DFT results

Within r2SCAN shifted to the HSE06 gap, Bi1 Ir1 O6 Y1 (P-31c, No. 163) is found to have an ordinary refractive index at 589 nm of 2.09 and a refractive index nc at 589 nm of 2.02.
Within r2SCAN shifted to the HSE06 gap, Ca1 Cr2 O8 Pb1 (P-3m1, No. 164) is found to have an ordinary refractive index at 589 nm of 2.14 and a refractive index nc at 589 nm of 2.08.
Within r2SCAN shifted to the HSE06 gap + SOC, Br1 I3 Pb2 (P63mc, No. 186) is found to have an ordinary refractive index at 589 nm of 2.91 and a refractive index nc at 589 nm of 2.70.
Within r2SCAN+rVV10 shifted to the HSE06 gap, C14H8Cl2O2 (P2/c, No. 13) is found to have a refractive index n along [010] at λ = 589 nm of 1.68, a refractive index at 589 nm in a direction 37° from the a axis of 1.87 and a refractive index at 25° from [001] at a wavelength of 589 nm of 2.18.
Within r2SCAN shifted to the HSE06 gap, MgTeO3 (Pnma) is found to have a refractive index na at 589 nm of 2.02, a refractive index n along [010] at λ = 589 nm of 2.21 and a refractive index nc at 589 nm of 2.18.
Within r2SCAN shifted to the HSE06 gap, Mg9 Si5 (R-3, No. 148) is found to have an ordinary refractive index at 589 nm of 5.29 and a refractive index nc at 589 nm of 6.45.
Within r2SCAN+U shifted to the HSE06 gap, K2 Ni1 O6 Te1 (R3, No. 146) is found to have an ordinary refractive index at 589 nm of 2.31 and a refractive index nc at 589 nm of 2.02.
Within r2SCAN shifted to the HSE06 gap, K2 O4 Os1 Rb2 (C2/m, No. 12) is found to have a refractive index at 589 nm in a direction 30° from the a axis of 1.79, a refractive index at 52° from [001] at a wavelength of 589 nm of 2.00 and a refractive index n at 29° from [010] (λ = 589 nm) of 2.02.
Ag2 Hf1 O6 Te1 (R3, No. 146) was studied in r2SCAN shifted to the HSE06 gap, where its ordinary refractive index at 589 nm equals 2.11 and its refractive index nc at 589 nm equals 2.07.
Within r2SCAN+U+rVV10 shifted to the HSE06 gap, Br5 Cs1 Mn1 Sr1 (C2/c, No. 15) is found to have a refractive index at 589 nm in a direction 11° from the a axis of 1.71, a refractive index n along [010] at λ = 589 nm of 1.73 and a refractive index at 12° from [001] at a wavelength of 589 nm of 1.73.
Within r2SCAN shifted to the HSE06 gap, Ba1 Hf1 N2 (I-42d, No. 122) is found to have an ordinary refractive index at 589 nm of 2.57 and a refractive index nc at 589 nm of 2.47.
C10H4F2O2S (Pnma, No. 62) was studied in r2SCAN+rVV10 shifted to the HSE06 gap, where its refractive index na at 589 nm equals 2.05, its refractive index n along [010] at λ = 589 nm equals 1.93 and its refractive index nc at 589 nm equals 1.63.
Within r2SCAN shifted to the HSE06 gap, Cs1 O8 Sm1 W2 (P-3m1, No. 164) is found to have an ordinary refractive index at 589 nm of 1.71 and a refractive index nc at 589 nm of 1.75.
Ho2 Li3 S6 Sm1 (C2/m, No. 12) was studied in r2SCAN shifted to the HSE06 gap, where its refractive index at 589 nm normal to the ab plane equals 2.37, its refractive index na at 589 nm equals 2.49 and its refractive index n along [010] at λ = 589 nm equals 2.49.
Within r2SCAN+rVV10 shifted to the HSE06 gap, Br2 Cl4 Cs2 Re1 (I4/mmm, No. 139) is found to have an ordinary refractive index at 589 nm of 1.91 and a refractive index nc at 589 nm of 2.00.
Li5 Pa1 Se5 (C2/m, No. 12) was studied in r2SCAN shifted to the HSE06 gap, where its refractive index at 589 nm in a direction 26° from the a axis equals 2.57, its refractive index at 46° from [001] at a wavelength of 589 nm equals 2.63 and its refractive index n along [010] at λ = 589 nm equals 2.74.
Within r2SCAN shifted to the HSE06 gap + SOC, Ac1 Bi1 Cs2 Se4 (P2/m, No. 10) is found to have a refractive index approximately perpendicular to (001) at a wavelength of 589 nm of 2.86, a refractive index at 589 nm in a direction 8° from the a axis of 3.14 and a refractive index n along [010] at λ = 589 nm of 3.45.
CsCd5Cl11 (C2/m) was studied in r2SCAN+rVV10 shifted to the HSE06 gap, where its refractive index at 589 nm in a direction 24° from the a axis equals 1.80, its refractive index n along [010] at λ = 589 nm equals 1.81 and its refractive index at 47° from [001] at a wavelength of 589 nm equals 1.86.
Within r2SCAN+rVV10 shifted to the HSE06 gap, Cu2CrS4 (I-42m) is found to have an ordinary refractive index at 589 nm of 3.76 and a refractive index nc at 589 nm of 3.32.
H4 Pb1 Se1 (Cmcm, No. 63) was studied in r2SCAN shifted to the HSE06 gap + SOC, where its refractive index na at 589 nm equals 4.30, its refractive index n along [010] at λ = 589 nm equals 2.32 and its refractive index nc at 589 nm equals 2.77.
diuranium oxide phosphate (U2O(PO4)2) (Cmce, No. 64) was studied in r2SCAN+U shifted to the HSE06 gap, where its refractive index na at 589 nm equals 1.70, its refractive index n along [010] at λ = 589 nm equals 1.80 and its refractive index nc at 589 nm equals 1.75.
Within r2SCAN shifted to the HSE06 gap + SOC, Mo2 Te6 W1 (P3m1, No. 156) is found to have an ordinary refractive index at 589 nm of 4.87 and a refractive index nc at 589 nm of 3.77.
Within r2SCAN+rVV10 shifted to the HSE06 gap, Br3 Cl1 Sr2 (C2/m, No. 12) is found to have a refractive index at 20° from [001] at a wavelength of 589 nm of 1.75, a refractive index n along [010] at λ = 589 nm of 1.77 and a refractive index at 589 nm in a direction 43° from the a axis of 1.77.
Within r2SCAN shifted to the HSE06 gap, CmZnSbO (P4/nmm, No. 129) is found to have an ordinary refractive index at 589 nm of 3.97 and a refractive index nc at 589 nm of 3.93.